Computed values

Zn3Cd2Se3Te2 [R3m, rhombohedral] by GGA-PBEsol → average volume per atom 26.8 Å³/atom
PtSr2H4 [I4/mmm, tetragonal], (001)-plane biaxial strain: -2% by LDA+SOC → average volume per atom 13.1 Å³/atom